| compound | theory | remark | harmonic free energy of adsorption at 10 Pa (200 °C) [eV] | harmonic free energy of adsorption at 10 Pa (300 °C) [eV] | harmonic free energy of adsorption at 10 Pa (400 °C) [eV] |
|---|---|---|---|---|---|
| HBr(ads) on Mo(111) | optB88-vdW//rev-vdW-DF2 | the same calculation in rev-vdW-DF2 missed its lab check on binding energies | 0.55 | 0.76 | 0.97 |
| SiHCl₃(ads) on the mixed Mo–Si termination of tetragonal MoSi₂(110) | RPBE//rev-vdW-DF2 | the same calculation in rev-vdW-DF2 missed its lab check on binding energies | 0.56 | 0.81 | 1.06 |